lead europium zirconium oxide (PbEuZr2O6) (Imm2); r2SCAN meta-GGA; absolute local spin moment on Eu including SOC: 6.65 Bohr magnetons; net spin moment with SOC: 6.97 μB per formula unit
ordered W0.5Mo0.5Co3 (P-6m2); r2SCAN meta-GGA; absolute local spin moment on Co including SOC: 1.18 Bohr magnetons
intermetallic CrFe2Ir (I-4m2); r2SCAN meta-GGA; absolute local spin moment on Cr including SOC: 2.78 Bohr magnetons; absolute local spin moment on Fe including SOC: 2.96 Bohr magnetons; absolute local spin moment on Ir including SOC: 0.42 Bohr magnetons; net spin moment with SOC: 3.17 μB per formula unit
intermetallic CoPt (Pmma); r2SCAN meta-GGA; absolute local spin moment on Co including SOC: 2.23 Bohr magnetons; absolute local spin moment on Pt including SOC: 0.44 Bohr magnetons; net spin moment with SOC: 2.53 μB per formula unit
yttrium iron iridium phosphide (Y2FeIr4P3) (P-4m2); r2SCAN meta-GGA; absolute local spin moment on Fe including SOC: 2.74 Bohr magnetons
Ge1 K3 S8 U3 (R-3m); r2SCAN+rVV10; absolute local spin moment on U including SOC: 2.00 Bohr magnetons; net spin moment with SOC: 6.65 μB per formula unit
sodium copper neptunium telluride (NaCuNpTe3) (Cmcm); r2SCAN+rVV10; absolute local spin moment on Np including SOC: 3.15 Bohr magnetons
Li6AmO6 (R-3m); r2SCAN meta-GGA; absolute local spin moment on Am including SOC: 2.97 Bohr magnetons
U3Si (Pm-3m); r2SCAN meta-GGA; absolute local spin moment on U including SOC: 0.35 Bohr magnetons; net spin moment with SOC: 1.19 μB per formula unit
EuAsO2I (P21/m); r2SCAN meta-GGA; absolute local spin moment on Eu including SOC: 6.70 Bohr magnetons; net spin moment with SOC: 6.98 μB per formula unit
barium zinc uranium telluride (Ba2ZnUTe5) (Cmc21); r2SCAN+rVV10; absolute local spin moment on U including SOC: 2.02 Bohr magnetons
francium rubidium zinc fluoride (Fr2RbZnF6) (Fm-3m); r2SCAN meta-GGA; absolute local spin moment on Zn including SOC: 0.27 Bohr magnetons; net spin moment with SOC: 1.00 μB per formula unit
barium gallium iodide (Ba3GaI2) (C2/m); r2SCAN+rVV10; absolute local spin moment on Ga including SOC: 0.30 Bohr magnetons
full-Heusler Ir2MnAl; r2SCAN meta-GGA; absolute local spin moment on Mn including SOC: 3.75 Bohr magnetons
cesium manganese telluride (Cs2MnTe2) (Ibam); r2SCAN+rVV10; absolute local spin moment on Mn including SOC: 4.32 Bohr magnetons
MnTeBr (Pmmn); r2SCAN+rVV10; absolute local spin moment on Mn including SOC: 4.03 Bohr magnetons; absolute local spin moment on Te including SOC: 0.20 Bohr magnetons; net spin moment with SOC: 4.06 μB per formula unit
CdNpVO6 (C2/c); r2SCAN meta-GGA; absolute local spin moment on Np including SOC: 1.45 Bohr magnetons
scandium plutonium oxide (Sc6PuO12) (R-3); r2SCAN+U; absolute local spin moment on Pu including SOC: 1.90 Bohr magnetons; net spin moment with SOC: 1.88 μB per formula unit
CrRhIr6 (P4/mmm); r2SCAN meta-GGA; absolute local spin moment on Cr including SOC: 2.32 Bohr magnetons
calcium neptunium oxide (Ca2NpO5) (C2/c); r2SCAN+U; absolute local spin moment on Np including SOC: 0.92 Bohr magnetons
barium iron tantalum oxide (Ba3FeTa2O9) (C2/m); r2SCAN+U; absolute local spin moment on Fe including SOC: 3.51 Bohr magnetons
MnHf3N4 (I4/mmm); r2SCAN meta-GGA; absolute local spin moment on Mn including SOC: 3.96 Bohr magnetons
potassium bismuth plutonium sulfide (K3Bi3PuS8) (R-3m); r2SCAN+rVV10; absolute local spin moment on Pu including SOC: 3.82 Bohr magnetons
NaLi3U2Se6 (C2/m); r2SCAN meta-GGA; absolute local spin moment on U including SOC: 1.82 Bohr magnetons; net spin moment with SOC: 3.76 μB per formula unit
thallium chromium molybdenum oxide (TlCrMo2O8) (P-3m1); r2SCAN+U; absolute local spin moment on Cr including SOC: 2.36 Bohr magnetons
VFe2Pt2 (C2/m); r2SCAN meta-GGA; absolute local spin moment on V including SOC: 1.75 Bohr magnetons; absolute local spin moment on Fe including SOC: 3.14 Bohr magnetons; absolute local spin moment on Pt including SOC: 0.22 Bohr magnetons; net spin moment with SOC: 4.53 μB per formula unit
rubidium uranium bromide (Rb4UBr7) (C2/m); r2SCAN+U; absolute local spin moment on U including SOC: 2.65 Bohr magnetons; net spin moment with SOC: 2.90 μB per formula unit
lithium silver iridium fluoride (Li2AgIrF8) (Cmmm); r2SCAN meta-GGA; absolute local spin moment on Ag including SOC: 0.48 Bohr magnetons
cerium plutonium oxide (CePuO5) (C2/c); r2SCAN meta-GGA; absolute local spin moment on Pu including SOC: 1.62 Bohr magnetons; net spin moment with SOC: 1.86 μB per formula unit
magnesium manganese tin sulfide (MgMnSnS4) (Imma); r2SCAN meta-GGA; absolute local spin moment on Mn including SOC: 4.33 Bohr magnetons
RbAc2CoO5 (P4/mbm); r2SCAN+U; absolute local spin moment on Co including SOC: 1.74 Bohr magnetons; net spin moment with SOC: 2.00 μB per formula unit
Tl2CoGeO6 (R3); r2SCAN+U; absolute local spin moment on Co including SOC: 2.61 Bohr magnetons